[transition-state theory on HSE06-D3(BJ)//r²SCAN+rVV10] hydroxylated α-cristobalite SiO2(101) (4.9 OH/nm², single silanols), etch step (*O)SiF(CH3)2 + HF(g) + H2O(g) → *OH + H2O(g) + SiF2(CH3)2(g) (HF breaking the last Si-O back bond, with H2O as the proton's relay), 1.63 nm² surface cell (remark: r2SCAN+rVV10 missed its lab check on barriers; the products lie above the transition state): log10 of the rate constant of crossing the barrier in s⁻¹ (from the adsorbed state, 25 °C) = -3.8, log10 of the rate constant of crossing the barrier in s⁻¹ (from the adsorbed state, 250 °C) = 2.9, log10 of the rate constant of crossing the barrier in s⁻¹ (from the adsorbed state, 600 °C) = 6.5
[rev-vdW-DF2] SiH2Cl2 adsorbed on Co/Si-terminated CoSi(100) precovered with 3.4 CH2CHCH2 per nm², 1.17 nm² cell (remark: the layer rearranges into a higher form than its reference, and a lower one may exist; an adsorbed state may be short-lived; it may split as it lands): shortest bond from adsorbate Si to surface Co = 2.19 Å, shortest bond from adsorbate H to surface Co = 1.53 Å, shortest bond from adsorbate Cl to surface Co = 2.42 Å, longest Cl-Si bond length within the adsorbate = 2.27 Å, longest Si-H bond length within the adsorbate = 1.88 Å
[r²SCAN with HSE06 band edges] α-AlF3 [R-3c], interstitial Ni (remark: a lower state may be missing; less sure for a partly filled d or f shell; the host's gap may be too narrow): transition level below conduction band (0/-1) = 1.60 eV, transition level below conduction band (-1/-2) = 0.92 eV
[PBEsol on HSE06 geometries] diamond cubic Si [Fd-3m], Bi on Si's site, charge 0, spin 1/2, about Td symmetry, nucleus: Si with 4 Si at 2.36 Å, 4.48 Å from the atom with the most spin, mean of 6 alike (remark: the cell is far too small for this state; the isotropic part lacks core polarization): isotropic ²⁹Si hyperfine coupling a = -26.1 MHz, axial ²⁹Si hyperfine coupling b (A∥ = a + 2b) = 0.07 MHz
[r²SCAN on r²SCAN+rVV10 geometries] silicon-rich hydrogenated amorphous silicon nitride (SiN:H) with 13% H (modelled as Si52N56H16), reaction Si-Si + HCl → Si-Cl + H-Si of one molecule with one Si-Si bond, at one 2.43 Å bond picked for a low transition state, with the attacked Si bonded to 1 H, 2 N and 1 Si, and the leaving Si to 3 N and 1 Si at angles of 91°, 98° and 145° to the bond (remark: barely checked against measurements; the glass is a bond-switching model; probably about 0.2 eV too low, to judge by coupled cluster on molecules): transition-state energy (relative to the free gas and the empty glass) = 1.12 eV, activation barrier (from the molecule's lowest state beside the bond) = 1.24 eV
[PBEsol ΔSCF on r²SCAN+rVV10 geometries] clean MgO(100), Al atom (bonded to 3 C, and to O of the surface) of intact adsorbed AlEt3, coverage 0.71 × 10¹⁴ cm⁻² (remark: not checked against measurements): core-level Al 2p3/2 binding-energy shift (relative to Al bonded to 3 C in gaseous AlEt3) = -2.34 eV
[r²SCAN+rVV10 on r²SCAN geometries] bare monoclinic HfO2(-111), one impact of a neutral 25 eV Xe atom, incident along the normal, on a line that passes 0.80 Å from O 1.2 Å below the top and 1.59 Å from Hf 1.2 Å below the top, slab at 0 K, at the moment of the greatest force on the projectile (remark: not checked against measurements; one trajectory, not a mean): potential energy (relative to the slab at rest and the projectile far away) = 11.84 eV
[binary-encounter-Bethe (BEB) theory on G0W0 levels//ωB97X-D3(BJ)] gaseous RhCp(C2H4)(CO), name: carbonyl(cyclopentadienyl)(ethylene)rhodium (remark: not checked against measurements): total electron-impact ionization cross section at 50 eV = 26.3 Å², total electron-impact ionization cross section at 70 eV = 27.8 Å², total electron-impact ionization cross section at 100 eV = 27.1 Å², total electron-impact ionization cross section at 200 eV = 21.7 Å², total electron-impact ionization cross section at 500 eV = 12.9 Å², total electron-impact ionization cross section at 1000 eV = 7.84 Å²
[DFT-PBEsol] hydroxylated α-Al2O3(0001) surface with 15.3 bridging OH groups per nm², band of the antisymmetric Si-C stretch of CH3 bonded to Si (mixed with the Al-O stretch of OH bonded to two Al; rock of CH3 bonded to Si; 2 modes per cell) at the reacting site before the step O-SiMe3* + ZnEt2 → O-ZnEt* + SiMe3Et (earlier: SiMe3(NMe2) binds at O-H and loses NMe2 as HNMe2), cell area 1.4 nm² (remark: not checked against measurements; rough, from few k-points): infrared intensity (per cell, summed over both in-plane directions) = 48 km/mol
[r²SCAN with a full core hole] amorphous In-Zn oxide (In:Zn = 1:5), O atom (neighbours Zn at 1.87 Å (which has 4 O), Zn at 1.89 Å (4 O), Zn at 1.89 Å (4 O)), defect-free, quenched sample 1, rearranged to a lower form, 1 eV broadening, energy scale calibrated to ZnO's measured peak (remark: such values missed their lab check; a learned potential made the glass): onset of the O K-edge absorption (where the cross-section reaches 0.25 Mb) = 531.61 eV, centroid of the O K-edge absorption (over 528 to 548 eV) = 538.84 eV, peak energy of the O K-edge absorption (1st of 4 peaks) = 535.1 eV, peak energy of the O K-edge absorption (2nd of 4 peaks) = 538.0 eV, peak energy of the O K-edge absorption (3rd of 4 peaks) = 542.2 eV, peak energy of the O K-edge absorption (4th of 4 peaks) = 545.6 eV
[LAK on r²SCAN geometries] amorphous phase of In-Ga-Zn-O with 1:4:1 cation stoichiometry, O atom (bonded to 3 Ga at 1.87 to 1.99 Å), pristine, quenched model 3 (remark: such values missed their lab check; a learned potential made the glass): quadrupole coupling C_Q of ¹⁷O = 5.77 MHz
[r²SCAN on r²SCAN+rVV10 geometries] vitreous As2Se3, one H2O molecule (remark: not checked against measurements; a learned potential made the glass; in some cells one of the path's saddles is unconfirmed, so the barrier may be too low, or a lower path may be missing): barrier to permeation (highest point of the easiest path through the glass, relative to the free gas, median over 5 cells) = 0.44 eV, barrier to diffusion (highest point of the easiest path through the glass, relative to the lowest site, median over 5 cells) = 0.83 eV
[DFT (r2SCAN)] β-gallium oxide, (Zr_{Ga} + Li_{Ga}) complex, global-minimum configuration found for each charge state (remark: not checked against measurements): relaxation volume (charge +1, Fermi level at the valence band top) = 10.1 Å³, relaxation volume (charge +1, Fermi level at the conduction band bottom) = 17.3 Å³
[DFT (r2SCAN)] amorphous phase of In-Ga-Zn-O with 1:2:1 cation stoichiometry, Ga atom (neighbours O at 1.83, 1.88 and 1.94 Å; nearest metal Zn at 2.96 Å; 1.9 Å from the defect) with the most spin in its sphere at an O vacancy (charge +1; the missing O was bonded to 3 Ga; nearest metals Ga at 1.8 Å, Ga at 1.9 Å, Ga at 2.2 Å, Zn at 2.8 Å and Ga at 3.5 Å) (remark: a learned potential made the glass; this form is never the stable one in HSE06): net s spin on the atom (in its PAW sphere) = 0.135 electrons, net p spin on the atom (in its PAW sphere) = 0.125 electrons, net d spin on the atom (in its PAW sphere) = 0.006 electrons
[r²SCAN+rVV10] AlN(10-10) slab with each top Al terminated by a single NH2 and each top N by a single H, Sn atom (in C6H18N3Sn; bonded to 3 N, and to 2 N of the surface) of the adsorbed product of the step N-H* + Sn(NMe2)4 → N-Sn(NMe2)3* + HNMe2, coverage 1.08 × 10¹⁴ cm⁻² (remark: the product may have lower forms): shortest bond length Sn-N = 2.06 Å, longest bond length Sn-N = 2.11 Å, shortest bond length Sn-N (to the surface) = 2.06 Å, longest bond length Sn-N (to the surface) = 2.42 Å, height above the adsorbate-free surface's top heavy atom = 1.5 Å
[DFT (r2SCAN)] monoclinic zirconia, (Si_{Zr} + Ca_{Zr}) complex, charge -2, C1 symmetry, local vibrational mode: the 3rd highest of 3 (remark: its lab check passed, but had no case like this; may lie within the host's longitudinal optical band): harmonic wavenumber = 823 cm-1, harmonic wavenumber (³⁰Si in place of ²⁸Si at the defect's Si) = 816 cm-1
[DD-PBE0] O_i in amorphous InGaZnO4 with a low mass density of 5.53 g/cm³, at a site where it rests at charge 0 as a peroxide ion, with O bonded to Zn at 2.00 Å, In at 2.16 Å, and O bonded to Zn at 2.06 Å, Zn at 2.11 Å, In at 2.28 Å, Fermi level at the conduction band minimum, against ½O2 (remark: a learned potential made the glass; not checked against measurements, and a related check on crystals missed; one site in one model; includes a lasting rearrangement of the glass): formation energy (charge -2) = -1.99 eV
[r²SCAN with HSE06 band edges] rhombohedral barium titanate, Sc_{Ba} center, best-case growth conditions for incorporation, μ_Sc = -2.98 eV and μ_Ba = -2.32 eV with the elemental standard states as zero (remark: not checked against measurements): formation energy with Fermi level at valence band top (charge +1) = -1.79 eV, formation energy with Fermi level in mid gap = 0.19 eV
[HISS] O on C's site with added H near the interface of nitrided SiO2 on the polar faces of 4H-SiC, 6.8 Å into the 4H-SiC from interface 1, the Si face, (0001), of 4H-SiC against nitrided SiO2 (remark: one site in one model; shallow levels aren't counted; the passivant doesn't stay bonded at the defect): stable charge with the Fermi level at the VBM of 4H-SiC = 3 e, stable charge with the Fermi level at the CBM of 4H-SiC = -1 e
[r²SCAN with semicore states] amorphous phase of In-Ga-Zn-O with 2:3:1 cation stoichiometry, 36 Ga atoms, pristine, quenched model 7 (remark: such values missed their lab check; a learned potential made the glass): mean size of the quadrupole coupling C_Q of ⁷¹Ga (over all) = 19.3 MHz, mean size of the quadrupole coupling C_Q of ⁷¹Ga (over the 28 bonded to 4 O) = 18.3 MHz, mean size of the quadrupole coupling C_Q of ⁷¹Ga (over the 8 bonded to 5 O) = 23.0 MHz
[ωB97M-V//r²SCAN+rVV10] HCOOH on the clean wurtzite ZnO(10-10) surface, coverage 0.75 per nm², reacted: split into CHO2 (on Zn) and H (on O), 1 O-H bond opened (remark: other products may be lower): reactive adsorption energy from the gas (negative if exothermic) = -2.42 eV
[ωB97X-D3(BJ)] gaseous W(CO)5(py)⁺, doublet, cation of: pentacarbonyl(pyridine)tungsten: Hirshfeld charge on the W atom = 0.17 e, least positive Hirshfeld charge on one carbonyl ligand = 0.07 e, most positive Hirshfeld charge on one carbonyl ligand = 0.09 e, Hirshfeld charge on the pyridine ligand = 0.39 e, Hirshfeld spin population on the W atom = 0.62, lowest Hirshfeld spin population on one carbonyl ligand = 0.05
[PBE0-D3(BJ)/SMD//B3LYP-D4] Si–Br bond cleavage in SiH3-Br by HF in aqueous solution, 3 extra explicit H2O, [etchant] = 1 M, associative pathway (remark: this method missed its lab check; no saddle was found, so a constrained structure stands in for it): Gibbs energy of the second transition state relative to the separated reactants (Si-Br breaks, 25 °C) = -2.0 kJ/mol
[RPBE//r²SCAN+rVV10] O/c-TaN(100) (cubic phase) with 7.8 O atoms nm⁻² adsorbed on the originally clean surface, reaction 1/2 O2(g) → O(surface), 0.77 nm² surface cell (remark: not checked against measurements; a rebuilt layer, which a real surface needn't reach; r2SCAN+rVV10's magnetism here may be an artefact; the starting surface has a lower form): mean reaction energy (from zero up to this coverage) = -3.86 eV, mean reaction energy (from 5.2 per nm² up to this coverage) = -3.92 eV
[DFT (r2SCAN)] amorphous phase of In-Ga-Zn-O with 3:2:1 cation stoichiometry, O atom (bonded to 2 In and 1 Ga; 2.69 Å from the defect) at interstitial H (charge +1; as a hydroxyl; nearest metals Ga at 2.5 Å, In at 2.6 Å, Ga at 2.6 Å, In at 2.7 Å and In at 2.8 Å) (remark: not checked against measurements; a learned potential made the glass; without the cell's charged background, about 0.2 eV higher per unit of positive charge; with the core hole its sign may differ): initial-state O 1s binding-energy shift (relative to its element's mean in the defect-free film) = -0.60 eV, initial-state O 1s binding-energy shift (relative to the same atom without the defect) = 0.03 eV
[r²SCAN ΔSCF] o-Hf0.5Zr0.5O2 layer with TiN(111) contacts on both sides and a surplus of 5.6 O atoms per nm², O atom (bonded to 3 Ti at 1.99 to 2.36 Å and 1 Hf at 2.10 Å; 2.2 Å from the defect's centre; 1.2 Å outside the electrode's outer plane that the polarization points towards) at interstitial F (2.4 Å into the orthorhombic Hf0.5Zr0.5O2 from the electrode's outer plane that the polarization points towards) in a stack (remark: atoms' shifts narrowly missed their lab check; one small model of the interface; the oxide has a head-to-head domain wall; the oxide's binding energies are probably too high): core-level O 1s binding energy (from the Fermi level, calibrated to one measured line) = 531.21 eV
[HISS] rutile (titanium dioxide), Hg_{Ti} center, total magnetic moment 1 μB for q = -1 and 0 μB for q = -2 (remark: one charge is never the lowest (negative U); depends on the cell's size; such values missed their lab check): emission width at 0 K (electron capture at charge -1) = 0.59 eV
[DD-RSH-CAM + a hydrogenic model with r²SCAN's band mass] rock-salt lead sulfide, As_{S} center (remark: spin-orbit coupling matters here, and is left out; this method missed its lab check): transition level above valence band (0/-1) = 0.00 eV, transition level below conduction band (0/-1) = 0.59 eV
[HSE06 (relaxed in HSE06)] H interstitial in amorphous In-Ge-O (In:Ge = 5:1), 155-atom cell, configuration 5, Fermi energy at the conduction band edge, ½H2 reference (remark: a learned potential made the glass; not checked against measurements; includes a lasting rearrangement of the glass): formation energy at the most stable site (charge -1, as a hydroxyl beside two trapped electrons) = -0.18 eV
[DFT-PBEsol] hydroxyl-terminated hexagonal La2O3(0001) with a surface OH density of 10.0 nm⁻², band of the bend of OH bonded to three La (mixed with the antisymmetric La-O stretch of O bonded to Hf and three La; skeletal bend at La bonded to eight O; the 4th highest in wavenumber of 4 such; one mode per cell) at the reacting site before the step O-H* + O-HfCl3* → (O)2HfCl2* + HCl (earlier: HfCl4 binds at O-H and loses Cl as HCl), cell area 1.2 nm² (remark: not checked against measurements; one of several forms of this termination; less sure, as it couples to atoms that were held; rough, from few k-points): infrared intensity (per cell, summed over both in-plane directions) = 48 km/mol
[rev-vdW-DF2//r²SCAN+rVV10] β-ZrF4 (100) facet, ligand transfer F* + Al(C2H5)3 → C2H5* + AlF(C2H5)2, which hands C2H5 to a top Zr atom (originally bonded to 6 F), 1.54 nm² surface cell (remark: not checked against measurements; the product has a lower form): reaction energy (from the separated reactants to the separated products) = 0.67 eV, desorption energy of the gaseous product = 2.05 eV
[hybrid DFT (HSE06)] zinc-blende InP [F-43m], Si on In's site next to a vacancy of P, charge +1, spin 1/2, about Cs symmetry, nucleus: Si with 3 P at 2.28 Å, part of the defect and with the most spin (remark: the isotropic part lacks core polarization): isotropic ²⁹Si hyperfine coupling a = -499 MHz, axial ²⁹Si hyperfine coupling b (A∥ = a + 2b) = -53.2 MHz